| Formula | Case | Method | Result |
|---|---|---|---|
| single CH4 molecule on pristine unsupported hexagonal BL SiO2 | at the saddle point for passage through the sheet | r²SCAN+rVV10 | pore widening as mean in-plane displacement of the nearest O atoms away from the guest 0.14 Å |
| one Ne atom on free-standing monolayer h-BN with a triangular nine-atom hole (six B and three N) whose 9 rim atoms each carry one H | at the saddle point for passage through the sheet | r²SCAN+rVV10 | pore widening as mean in-plane displacement of the nearest H atoms away from the guest 0.02 Å |